{"formula": "TaPt2", "sg": "Cmcm", "case": "(0 0 1) surface plane", "xc": "the study of adsorption in HSE06+D4 (starting from r2SCAN's structures)", "adsorption energy of H by HSE06+D4 [eV]": -0.63}
{"formula": "Hf4ZrN5", "sg": "I4/m", "case": "(001) surface", "xc": "the study of adsorption in HSE06+D4 (starting from r2SCAN's structures)", "adsorption energy of H by HSE06+D4 [eV]": -0.66}